Simulation summary

1. CaFe2O4 (Pmmn): HSE06 hybrid DFT calculated least direct gap 2.49 eV; vs expt.: CaFe2O4 (Pnma): band gap = 1.9 eV (p-type)
2. Na₃RhO₄ (sodium rhodium oxide) (P2/c, #13): HSE06 hybrid DFT calculated least direct gap 0.92 eV
3. NaFeCr₂O₈ (sodium iron chromium oxide) (C2/m, #12): HSE06 hybrid DFT calculated least direct gap 3.10 eV
4. YbBeH₄ (ytterbium beryllium hydride) (C2/c, #15): HSE06 hybrid DFT calculated least direct gap 1.29 eV, calculated band gap with spin-orbit coupling 0.77 eV, calculated least direct gap with spin-orbit coupling 0.89 eV